First-principles data

rev-vdW-DF2 predicts that WPH [P-6m2, #187] has a calculated density of 10.56 g/cc, an average distance from each atom to its closest neighbor of 2.127 Å, a unit-cell edge length a of 3.047 Å, a cell length c of 8.446 Å and an average nearest-neighbor distance at the 3-coordinate H site of 1.902 Å.
PBEsol predicts that ordered Ge2.5Si0.5N4 [F-43m, #216] ((001) biaxial strain, ε = -2%) has a calculated density of 6.317 g/cc, an average distance from each atom to its closest neighbor of 1.864 Å, a shortest center-to-vertex distance in the N coordination polyhedron of 1.799 Å, a longest center-to-vertex distance in the N coordination polyhedron of 2.033 Å and an εzz (z normal to the (001) plane) of 1.662 %.
PBEsol predicts that the indium yttrium aluminum nitride InY2AlN4 [P3m1, #156] has a calculated density of 5.070 g/cc, an average distance from each atom to its closest neighbor of 2.084 Å, a unit-cell edge length a of 3.597 Å, a cell length c of 10.98 Å and an average nearest-neighbor distance at the 4-coordinate Y site of 2.207 Å.
Experimentally, unstrained GaAs (cubic, F-43m) has a density of 5.32 g/cm³ (298 K). PBE gives gallium arsenide (GaAs) ((001) biaxial strain, ε = +1%) a calculated density of 4.950 g/cc, an average distance from each atom to its closest neighbor of 2.507 Å, a shortest center-to-vertex distance in the As coordination polyhedron of 2.507 Å, a longest center-to-vertex distance in the As coordination polyhedron of 2.507 Å and an εzz (z normal to the (001) plane) of -0.854 %.